Computed values

| formula | space group | case | method | result |
|---|---|---|---|---|
| GaSiTi | Cmcm, no. 63 | (151) surface plane | the study of adsorption in HSE06 (starting from r2SCAN's structures) | adsorption energy E_ads of OH calculated with the HSE06 hybrid functional -1.24 eV; DFT-HSE06 adsorption energy of atomic chlorine -1.75 eV; difference in adsorption energy (Cl minus OH) at the HSE06 level -0.514 eV |
| NiPdSi2 | Pmc2_1, no. 26 | (110) surface plane | the study of adsorption in HSE06 (starting from r2SCAN's structures) | adsorption energy E_ads of OH calculated with the HSE06 hybrid functional -1.37 eV |
| SbSnTa6 | Pm-3, no. 200 | (100) surface plane | the study of adsorption in HSE06 (starting from r2SCAN's structures) | adsorption energy E_ads of OH calculated with the HSE06 hybrid functional -2.277 eV |
| pyrochlore-type La2O7Zr2 | - | (110) surface plane | the study of adsorption in HSE06 (starting from r2SCAN's structures) | adsorption energy E_ads of OH calculated with the HSE06 hybrid functional -0.64 eV |
| LiNiSbO4 | Imma | (101) surface | the study of adsorption in HSE06 (starting from r2SCAN's structures) | adsorption energy E_ads of OH calculated with the HSE06 hybrid functional 0.21 eV |
| Cs2GeTe3O12 | R-3m | (01-12) surface, slab: large | the study of adsorption in HSE06 (starting from r2SCAN's structures) | adsorption energy E_ads of OH calculated with the HSE06 hybrid functional 0.691 eV |
| zircon-type O4VY | - | (110) surface plane | the study of adsorption in HSE06 (starting from r2SCAN's structures) | adsorption energy E_ads of OH calculated with the HSE06 hybrid functional 2.10 eV |
| STi3 | Cmcm, no. 63 | (130) surface plane | the study of adsorption in HSE06 (starting from r2SCAN's structures) | adsorption energy E_ads of OH calculated with the HSE06 hybrid functional -2.38 eV; DFT-HSE06 adsorption energy of atomic chlorine -2.79 eV; difference in adsorption energy (Cl minus OH) at the HSE06 level -0.403 eV |